Computed values

## amorphous InGaZnO4 of low density (4.75 g/cm³), In atom (neighbours O at 1.99, 2.15, 2.16 and 2.26 Å; H at 1.84 Å; nearest metal Ga at 3.01 Å; 1.84 Å from the defect) at an O vacancy holding one H (charge 0; as H on metal; the missing O was bonded to 2 In and 1 Zn; nearest metals In at 2.1 Å, Zn at 2.5 Å, In at 2.5 Å, Zn at 2.6 Å and Zn at 3.7 Å)
HSE06 on r2SCAN geometries results
remark: a learned potential made the glass; this form is never the stable one in HSE06
site-projected s spin magnetisation (PAW sphere): 0.004 electrons
p contribution to the atom's net spin in its projector augmented-wave (PAW) sphere: 0.003 electrons
on-site d spin population (PAW sphere): 0.002 electrons